Calculated properties

## Ba2SrTeO6 [R-3], (01-12) facet
HSE06, as a correction to r²SCAN results
remark: from the mean of two faces 0.8 eV apart; about 1.3 eV less on a face of like energy
electron affinity χ calculated with HSE06: 0.19 eV
ionization energy of the lowest-energy surface (HSE06): 5.57 eV

## barium calcium titanium oxide BaCaTi2O6 [Amm2]
r2SCAN results
incompressibility: 101 GPa

## As2Se2S [C2/m]
r²SCAN+rVV10 results
formation energy: -0.12 eV atom⁻¹

## ordered Ni3Ge0.5Si0.5 [P4/mmm]
r2SCAN results
rigidity modulus: 105 GPa
Young's modulus: 273 GPa